Simulation summary

| compound | system | functional | product-state length of the new C-In bond [Å] |
|---|---|---|---|
| fluorinated bixbyite In2O3(111), with 3.4 F per nm² | ligand transfer F* + Al(CH3)3 → CH3* + AlF(CH3)2, which hands CH3 to a top In atom (originally bonded to 3 O and 3 F), 1.78 nm² cell | r2SCAN+rVV10 | 2.20 |